DFT results

VPdPt [Pmmn] by mBEEF (remark: doubtful: it includes the strain energy of another functional's geometry) → ΔE relative to the Pmmm configuration 1.435 meV per atom
Ti3TaMn4 [C2/m] by vdW-DF3-opt1 (remark: doubtful: it includes the strain energy of another functional's geometry) → ΔE relative to the Pmmm configuration -2.707 meV per atom